First-principles data

monoclinic HfO2 (#14), defect pair of a lutetium atom occupying a hafnium lattice site and an indium atom occupying a hafnium lattice site, charge -1, spin 1/2, about C1 symmetry, nucleus: O with 1 Hf at 2.10 Å, 1 Lu at 2.23 Å and 1 In at 2.28 Å, with the most spin / r2SCAN on HSE06 geometries (remark: this charge is never the stable one) / C_Q(¹⁷O) -12.6 MHz / Voronoi spin population of the atom 0.717 electrons
α-Al2O3 (#167), defect pair of a missing aluminum atom and a hafnium atom occupying an aluminum lattice site, charge +2, spin 2, about C1 symmetry, nucleus: O with 3 Al at 1.88 to 1.97 Å, with the most spin / r2SCAN on HSE06 geometries (remark: the ground state is unsure) / C_Q(¹⁷O) -12.0 MHz / Voronoi spin population of the atom 0.753 electrons
HfZrO4 (#7), defect pair of a silicon atom occupying a hafnium lattice site and a nitrogen atom occupying an oxygen lattice site, polar orthorhombic phase, Hf and Zr in alternate (001) planes, charge 0, spin 1/2, on the O site with 2 Hf and 1 Zr at a mean 2.11 Å, about C1 symmetry, nucleus: O with 1 Si at 1.72 Å, 1 Hf at 2.18 Å and 1 Zr at 2.52 Å, 2.4 Å from the atom with the most spin / r2SCAN on HSE06 geometries (remark: this charge is never the stable one) / C_Q(¹⁷O) -3.69 MHz / Voronoi spin population of the atom 0.081 electrons